Simulation summary

r2SCAN+rVV10 predicts that YBe[BO3(OH)](OH) [P21, #4] has an E_f of -2.61 eV atom⁻¹.